Simulation summary

Calculations on orthorhombic Al12CuCo [Cmmm, #65] with GGA-PBEsol yield a DOS within ~0.4 eV of E_F of 0.393 states/eV per atom and an E_mix (ref. CuAl6 and CoAl6, both I4/mmm) of 5.913 meV/atom. With r²SCAN, we obtain for neutral V_O in cubic perovskite strontium ferrate(IV) [Pm-3m, #221] (35-atom host supercell) an avg. 1NN radial relaxation around the defect (+ outward, − inward) of 0.079 Å and a maximum host-atom displacement of 0.193 Å. Calculations on the (100) surface of Mg4NiO5 [C2/m] (17.1 Å film) with vdW-DF2 yield a work function of 4.53 eV. With HSE, we obtain for orthorhombic SrN6 [Fddd, #70] a theoretical minimum direct energy gap of 5.007 eV.